DFT results

Compound & System & Method & Remark & Distance of the departing nitrogen atom from the attacked boron atom [Å] & Distance between the attacked B and the S of the molecule [Å] & S(molecule)–H(transferred) distance [Å] & Distance between the leaving N and the transferred H [Å] \\
\hline
a-BN with sp² hybridization & reaction B-N + H2S → B-SH + H-N of one molecule with one B-N bond, at one 1.41 Å bond picked for a low transition state, with the attacked B bonded to 3 N, and the leaving N to 3 B at angles of 112° and 123° to the bond, with the molecule beside it, before it reacts & r²SCAN+rVV10 & the glass is a bond-switching model & 1.41 & 3.65 & 1.35 & 2.90 \\